Simulation summary

| Formula | Space group | System | Functional | Remark | Result |
|---|---|---|---|---|---|
| Sn2PtPd | P21/m | - | r2SCAN | - | EFG tensor eigenvalue Vzz for Pt 13.2 ×10²¹ V/m²; ηQ(Pt) 0.46 |
| Au3K2CsAs2 | R-3m | gold-197 Mössbauer spectra | r²SCAN+rVV10 | - | QS(Au) -4.81 mm/s; EFG tensor eigenvalue Vzz for Au -45.3 ×10²¹ V/m²; ηQ(Au) 0.09 |
| clinopyroxene InNaGe2O6 | - | - | r2SCAN | - | r.m.s. amplitude of vibration of germanium parallel to the a axis at 298 K 0.069 angstrom; u_rms(Ge) along b at 298 K 0.077 angstrom; rms displacement of Ge along c at 298 K 0.071 angstrom; r.m.s. amplitude of vibration of oxygen parallel to the a axis at 298 K 0.089 angstrom; u_rms(O) along b at 298 K 0.102 angstrom; rms displacement of O along c at 298 K 0.093 angstrom |
| Ga4Pt3IrLa2 | P-4m2 | iridium-193 Mössbauer spectra | r2SCAN | - | QS(Ir) 0.97 mm/s; EFG tensor eigenvalue Vzz for Ir 6.29 ×10²¹ V/m²; ηQ(Ir) 0.00 |
| Ag2Ba2F7 | C2/m | - | r²SCAN shifted to the HSE06 gap | - | direct absorption coefficient at 589 nm 9.8 per μm; ideal solar cell efficiency for a 0.5 μm thick absorber with direct absorption only 16.8 % |
| melt-quenched amorphous Si0.66Ba0.2La0.08Al0.06O1.323N0.271 | - | - | r²SCAN+U with HSE06's shift | a learned potential made the glass | computed Tauc gap energy ET 5.355 eV; n(633 nm) 1.709 |
| In2CuAgSe4 | I-42m | p-type conduction | HSE06 + SOC | - | Seebeck coefficient α for a doping density of 1e+18/cm³ at 600 K 592 uV/K; Seebeck coefficient α for a doping density of 1e+19/cm³ at 600 K 411 uV/K; Seebeck coefficient α for a doping density of 1e+20/cm³ at 600 K 228 uV/K; Seebeck coefficient α for a doping density of 1e+21/cm³ at 600 K 101 uV/K |
| Zn3Ir2Mg2 | C2/m | - | r2SCAN | - | EFG tensor eigenvalue Vzz for Ir 19.4 ×10²¹ V/m²; ηQ(Ir) 0.92 |
| Tl3BO3 | P63/m | at 300 K | r2SCAN | - | ω at 90% κph accumulation 132 cm^-1 |
| anatase TiO2 | I41/amd | interstitial K, in the growth that favours it most | r²SCAN with HSE06 band edges | - | E_form at the VBM (q = +1) 1.12 eV; E_form at the VBM (q = 0) 4.75 eV |
| AuCa6Sb2 | P-62m | gold-197 Mössbauer spectra | r²SCAN+rVV10 | - | QS(Au) 2.69 mm/s; EFG tensor eigenvalue Vzz for Au 25.4 ×10²¹ V/m²; ηQ(Au) 0.00 |
| ZnIr2Ni | C2/m | - | r2SCAN | - | spin wave stiffness D 823 meV Å²; exchange stiffness coefficient 7.9 pJ/m |
| CoAsS | Pmn21 | H interstitial | HSE06 | - | transition level ε(+/0) measured from the VBM 0.37 eV; transition level ε(+/0) measured down from the CBM 0.44 eV |
| AuZr3Hf3Sb2 | P-62m | - | r2SCAN | - | ηQ(Hf) 0.20 |
| C22H24N2NiO8 | P-1 | - | r²SCAN+rVV10 shifted to the HSE06 gap | - | computed absorption onset relative to the band gap 0.12 eV |
| ordered CoGa0.5Al0.5 | P4/mmm | - | r2SCAN | - | real part of the dielectric function at 633 nm 0.78 |